Simulation summary

At the r²SCAN on HSE06 geometries level, As on N's site next to B on Ga's site in wurtzite GaN in P63mc (charge +1, spin 1/2, about Cs symmetry, nucleus: Ga with 3 N at 1.92 to 1.93 Å and 1 As at 2.31 Å, 2.31 Å from the atom with the most spin, mean of 2 alike) (remark: the isotropic part lacks core polarization; in a test radical the isotropic part was over 25% off the all-electron value) shows an isotropic ⁶⁹Ga hyperfine coupling a of -36.2 MHz and an axial ⁶⁹Ga hyperfine coupling b (A∥ = a + 2b) of 4.02 MHz.